Calculated properties

Crystal	Space group	Method	Result
Nb2Co3Ag	Ama2	PBEsol	lattice constant a 7.765 Å; lattice constant b 8.275 Å; lattice constant c 5.075 Å
Nb2V3W3	Cmmm	PBEsol	bulk modulus 234 GPa